Calculated properties

Task: estimate the r2SCAN-D4/SMD//B3LYP-D4 result for the cleavage of the Si–C bond in SiF₃-CH₂Si(OH)₃ (model cluster for SiC or SiCO) by aqueous F⁻ (3 further explicit waters, etchant at 1 mol/L, associative path) (remark: this method missed its lab check; the change with temperature is unreliable).
Answer: base-10 logarithm of the per-bond Eyring rate in s⁻¹ at 80 °C and an etchant concentration of 1 mol L⁻¹ -3.3

Q: What does r2SCAN + one-dimensional multiphonon theory with HSE06 coupling give for H at an interstitial site (Hᵢ) in h-boron nitride (space group #194) (net spin 0 μB at charge +1 and 1 μB at charge 0) (remark: one charge is never the lowest (negative U); the carrier changes its orbital on the way; from an extrapolated curve; such values missed their lab check badly, and real capture can be far faster)?
A: The electron capture cross-section σ_n at 300 K via direct multiphonon emission, defect charge q = +1 before capture is 1.8e-14 cm².

Q: What does TASK on r2SCAN geometries give for crystalline InGaZnO₄ (R3m) at a substitutional B doping level of 1.4×10²¹/cm³ (In-site fraction 11.1%) (crystal with Ga and Zn in separate layers, periodic array of neutral dopants, at the undoped r2SCAN lattice, site symmetry m, no spin-orbit coupling) (remark: the same calculation in HSE06 missed its lab check; another form is close in energy, and other methods may prefer it)?
A: The calculated doping-induced band gap change between the host-like band edges is -0.050 eV.

Task: estimate the DFT (r2SCAN) result for palladium at the coincidence-lattice interface between the (001) faces of Cu and TiN (substituting for Cu 1.3 Å from the interface plane, one solute atom per 0.83 nm², matched at 13:9 surface cells, rotated by 33.7°, TiN strained by 1.5% and 1.5%) (remark: not checked against measurements; an idealized interface, with no sites tried inside the TiN).
Answer: segregation energy ΔE_seg from a bulk Cu substitutional site (negative if bound) -0.21 eV

Task: estimate the LAK on r2SCAN geometries result for a Ga atom (neighbours O at 1.86, 1.87, 1.95, 1.95 and 1.97 Å; nearest metal In at 2.95 Å; 5.31 Å from the defect) at an O vacancy with one H 2.4 Å away (charge 0; as H on metal; the missing O was bonded to 1 In and 2 Ga; the metals nearest to the vacant site are In at 1.8 Å, In at 2.4 Å, Ga at 2.6 Å, Zn at 3.0 Å and Ga at 3.5 Å) in amorphous In-Ga-Zn oxide (In:Ga:Zn = 2:1:1) (remark: a learned potential made the glass; this form is never the stable one in HSE06).
Answer: site-projected s spin magnetisation (PAW sphere) 0.001 electrons, p-projected spin density integrated over the atomic PAW sphere 0.001 electrons and atomic d spin population ρ_d within the PAW radius 0.001 electrons

Q: What does hybrid DFT (HSE06) give for a Rh atom occupying a Ga lattice site (RhGa) in gallium aluminum antimonide GaAlSb₂ (space group #115) (an ordered alloy) (remark: a lower state may be missing)?
A: The most positive stable charge is 1 e.

Q: What does r2SCAN on HSE06 geometries give for an Al monovacancy next to a Ga atom occupying an Al lattice site (VAl–GaAl) in 2H-aluminum nitride (charge -2, spin 1/2, about Cs symmetry, nucleus: Al with 4 N at 1.88 to 1.90 Å, 4.6 Å from the atom with the most spin, mean of 2 alike) (remark: the isotropic part lacks core polarization)?
A: The isotropic ²⁷Al HFCC is 1.06 MHz and the ²⁷Al anisotropic hyperfine constant b (A∥ = a + 2b) is 1.12 MHz.

Task: estimate the DFT (r2SCAN) result for a La atom occupying a Hf lattice site (LaHf) in ferroelectric orthorhombic hafnium oxide (net spin 2 μB at charge +1 and 1 μB at charge 0, in a metastable form at charge 0) (remark: the same atoms are lower as another defect).
Answer: total mass-weighted distortion ΔQ (+1/0) 2.67 amu^½ Å and max. atomic displacement, +1/0 0.18 angstrom

Q: What does DFT-PBEsol give for the band of the N-C stretch of CH2 bonded to C and N (mixed with the C-C stretch of CH3 bonded to C; rock of CH3 bonded to C; the lower in wavenumber of 2 such; one mode per cell) at the reacting site before the step N-Hf(NH2)(NEtMe)2* + NH3 → N-Hf(NH2)2(NEtMe)* + HNEtMe (earlier: Hf(NEtMe)4 binds at N-H and loses NEtMe as HNEtMe, then NH3 replaces the grafted group's NEtMe with NH2, releasing HNEtMe) on β-Si₃N₄(0001) surface terminated with 6.0 NH₂ and 6.0 NH per nm² (1.5 nm² cell)?
A: The ⟨d⟩ of the stretching bonds is 1.447 angstrom.

Task: estimate the TASK result for a V_Si defect in the near-interface region of SiO₂-on-Si₀.₅Ge₀.₅(001) with Si₀.₅Ge₀.₅ pseudomorphically strained to Si (0.9 Å into the Si0.5Ge0.5 from interface 1, at a site bonded to 1 Ge + 2 O + 1 Si) (remark: one site in one model; shallow levels aren't counted; the defect moves or rebonds away from this site).
Answer: lowest-energy charge state with the Fermi level at the Si₀.₅Ge₀.₅ valence band edge 0.00 e and stable charge q at the Si₀.₅Ge₀.₅ conduction-band edge Fermi level position -1 e

Q: What does RPBE on r2SCAN geometries give for Pt-for-W substitution in amorphous W₃₆Si₁₄N₅₀ (mean over sites) (remark: not checked against measurements; a learned potential made the glass; the glass settled further at some sites)?
A: The substitution energy relative to bulk Pt and bulk W is 0.18 eV.

Task: estimate the CCSD(T)//ωB97X-D3(BJ) result for the reaction WBr₆(g) + e⁻ → WBr₅(g) + Br⁻(g) (remark: not checked against measurements; some of this molecule's thresholds have a large triples correction).
Answer: 0 K thermochemical threshold energy -1.98 eV